Computed values

We ran DFT-r2SCAN on a neutral vacant Cd site (Va(Cd)) (site 3 of 7) in Cd7 S5 Se3 Zn1 (P3m1, no. 156) (48-atom cell, chemical potentials of the pure elements) and found that its formation energy is 4.45 eV.
When a neutral vacant O site (Va(O)) (site 1 of 3) in Al2 O7 Sm2 Sr1 (I4/mmm, no. 139) (48-atom cell, chemical potentials of the pure elements) is calculated with DFT-PBEsol, the formation energy is 3.12 eV.
When neutral antisite Y on the Lu sublattice (Y(Lu)) in Lu1 O3 Y1 (R3c, no. 161) (30-atom cell, chemical potentials of the pure elements) is calculated with MS1 (remark: doubtful: it includes the strain energy of another functional's geometry), the formation energy is -0.18 eV.
When a neutral vacant Tl site (Va(Tl)) in Cl2 K1 Tl1 (P4/mmm, no. 123) (32-atom cell, chemical potentials of the pure elements) is calculated with SevenNet-l3i5 (machine-learned potential), the formation energy is 1.23 eV.
When a neutral vacant In site (Va(In)) (site 1 of 2) in In3 Pd12 Sn1 (P4/mmm, no. 123) (32-atom cell, chemical potentials of the pure elements) is calculated with DFT-PBEsol, the formation energy is 3.56 eV.
When neutral H in an interstitial position (H(i)) in Ga1 Mg1 Ni1 Ru1 (Pmmm, no. 47) (32-atom cell, chemical potentials of the pure elements) is calculated with DFT-PBEsol, the formation energy is -0.19 eV.
We ran DFT-HSE06 on a neutral vacant Ga site (Va(Ga)) (next to 4 As) in As3 Ga3 In1 N1 (Pm, no. 6) (32-atom cell, chemical potentials of the pure elements) (remark: doubtful: it includes the strain energy of another functional's geometry) and found that its formation energy is 1.99 eV.
We ran DFT-HSE06 on a neutral vacant Se site (Va(Se)) (6-fold site) in a sheet of In3 Se4 (indium-rich, 28 atoms/cell) (remark: doubtful: it includes the strain energy of another functional's geometry) and found that its formation energy is 0.89 eV.